First-principles data

When the (Y_Zr + Hᵢ) complex in ordered Hf₀.₅Zr₀.₅O₂ [#7] (polar orthorhombic phase, Hf and Zr in alternate (001) planes, charge -2, atom: Y with 7 O at 2.22 to 2.44 Å and 1 H at 2.39 Å, part of the defect) is calculated with DFT (r2SCAN), the Y Bader charge q (ground state) is 2.23 e. When yttrium diffusing by the vacancy mechanism in MoN [#62] (on the Mo site, paired with a V_Mo, axes b < c < a) is calculated with DFT (r2SCAN) (remark: a structure wasn't relaxed in its final electronic state), the Q_Bader(Y), lowest-energy state is 1.90 e, the magnetic moment of the yttrium atom in the minimum-energy configuration is 0 Bohr magnetons, the relaxation volume in the lowest-energy state is 2.8 Å^3, the shortest Y-N distance in the lowest-energy state is 2.21 angstrom and the shortest Y-Mo distance in the lowest-energy state is 2.84 angstrom.